DFT results

LDA predicts that a Si substitutional on As in CuAu-I GaAlAs₂ (sublattice concentration 1/16) has an a-axis lattice constant of 3.987 Å, a unit-cell parameter c of 5.629 Å, a mean dopant-site bond length (CN = 4) of 2.392 Å and a volume change per atom of 0.031 %.
r²SCAN gives Ga₅P₂Sb₃ [Imm2] a conduction-band effective mass of 0.06 m₀.
PET-OMAD-S (machine-learned potential) gives Sc₃AlGaN₅ [Cmcm] a bulk elastic modulus of 214 GPa.
PET-OMat-S (machine-learned potential) gives Si substituting for In in InAlO3 [R32] (1 in 8) a substitution energy E_sub of -1.6 eV.
PBE+D3 predicts that tetratin triphosphide [R3̄m] (remark: doubtful) has a D(E) averaged from about 0.2 eV below to about 0.2 eV above EF of 0.305 states/eV per atom.
GGA-PBE predicts that CoNiGeSi [Pmn2₁] has an a-axis lattice constant of 3.266 Å, a b-axis length of 5.310 Å, a unit-cell parameter c of 5.875 Å, a ρ of 7.116 g/cm³, a mean nearest-neighbour (NN) spacing of 2.310 Å and a minimum atomic pair distance r_min of 2.265 Å.
PET-MAD-S 1.6 (machine-learned potential) gives an As substitutional (site 1 of 2) in 4H-germanium (sublattice concentration 1/32) a substitution energy E_sub of 0.4 eV.
PET-OMAD-S (machine-learned potential) predicts that Ag₂MgZn₃ [Cmcm] has a maximum phonon frequency at Γ (simulation cell) of 375.1 cm⁻¹.
PET-OMat-S (machine-learned potential) gives B₂NP [R3m] a heat of formation of -0.3 eV/atom.
mBJ gives Bi₂Sb₄Te₉ [P1] a computed largest Eg near the Fermi energy of 0.496 eV and a computed gap between the highest occupied and lowest unoccupied levels of 0.496 eV.
r²SCAN predicts that a Ge substitutional on As in famatinite-type Cu₃AsSe₄ (sublattice concentration 1/4) (remark: doubtful: it includes the strain energy of another functional's geometry) has a substitution energy E_sub of -1.0 eV.
LAK predicts that a neutral Co monovacancy in Co₃NiSi₈ [Pm3̄m] (24-atom supercell) has a D(E) averaged from about 0.4 eV below to about 0.4 eV above EF of 0.243 states/eV per atom.
Measurements on bulk LiCl (Fm-3m) find a band gap of 9.5 eV (approximate, exciton absorption not clearly separated, optical absorption). HSE06+D3(BJ) gives the (112̄0) wurtzite lithium chloride surface (9.8 Å thin film) a computed Eg of 7.2 eV.
GGA-PBE gives neutral H at an interstitial site in Mg₄AlNbO₈ [I4̄] (28-atom supercell) (remark: doubtful) a highest spin magnetic moment among all atomic sites of 0.606 μ_B.
r²SCAN gives RhGe [Pnma] a D(E) averaged from about 0.2 eV below to about 0.2 eV above EF of 0.418 states/eV per atom.
HSE predicts that VSnS₄ [C2/m] has a total magnetic moment per atom of 0.2 μ_B/atom.